Computed values

r2SCAN predicts that PdTeO4 (P21/c) has an average electron effective mass of 0.66 m₀.